La2PtAlPb2 (No. 44)
functional: PBE
minimum optical phonon frequency ω_min at the Γ point (imaginary modes negative): -62.45 cm^-1

In5P2As3 (R3m)
functional: PET-OMAD-S (machine-learned potential)
minimum optical phonon frequency ω_min at the Γ point (imaginary modes negative): 32.01 cm^-1

In2GaSb2Bi (No. 44)
functional: MACE-MPA-0 (machine-learned potential)
minimum optical phonon frequency ω_min at the Γ point (imaginary modes negative): 36.36 cm^-1

wurtzite BeO (No. 186), +0.8% biaxial strain parallel to (10-10)
functional: MACE-MPA-0 (machine-learned potential)
minimum optical phonon frequency ω_min at the Γ point (imaginary modes negative): 302.7 cm^-1

Bi2O2Se (No. 139)
functional: PBE
minimum optical phonon frequency ω_min at the Γ point (imaginary modes negative): 23.85 cm^-1

PbTiO2S (P4/mmm), at 7.5 GPa
functional: PET-OMat-S (machine-learned potential)
minimum optical phonon frequency ω_min at the Γ point (imaginary modes negative): -263.2 cm^-1

Ba2AgSb (No. 225), +3.38% shear, axes [110] and [001]
functional: revPBE+D3(BJ)
minimum optical phonon frequency ω_min at the Γ point (imaginary modes negative): 63.65 cm^-1

GaAlPSb (P3m1)
functional: PBE
minimum optical phonon frequency ω_min at the Γ point (imaginary modes negative): 67.09 cm^-1

HfSi5C6 (No. 156)
functional: SevenNet-l3i5+D3(BJ) (machine-learned potential)
minimum optical phonon frequency ω_min at the Γ point (imaginary modes negative): 50.46 cm^-1

InB2N3 (Cmc21), +1.5% biaxial strain in the (100) plane
functional: PBEsol
minimum optical phonon frequency ω_min at the Γ point (imaginary modes negative): 87.16 cm^-1

Ba2ZrSnO6 (P4/mmm)
functional: MACE-MPA-0 (machine-learned potential)
minimum optical phonon frequency ω_min at the Γ point (imaginary modes negative): 79.59 cm^-1

Zn4SSeTe2 (No. 156)
functional: PET-OMAD-S (machine-learned potential)
minimum optical phonon frequency ω_min at the Γ point (imaginary modes negative): 22.36 cm^-1